r²SCAN predicts that SrSb₂Te₄ in #11 (no spin) has a volume per atom of 37.1 Å³/atom.
r²SCAN+U gives platinum chromium oxide (PtCrO₂) in #166 a volume per atom of 11.2 Å³/atom.
r²SCAN+U predicts that BaCoInO4 in P21 has a volume per atom of 13.2 Å³/atom.
r²SCAN predicts that HfAlBO₅ in #15 has a volume per atom of 8.9 Å³/atom.
r²SCAN predicts that TaPdBO₆ in #10 has a volume per atom of 10.2 Å³/atom.
r²SCAN predicts that NiAu3 in P4/nmm has a volume per atom of 15.8 Å³/atom.
r²SCAN+rVV10 gives AgAt in Fm-3m a volume per atom of 30.1 Å³/atom.
r²SCAN predicts that WFe2 in P63/mmc has a volume per atom of 12.9 Å³/atom.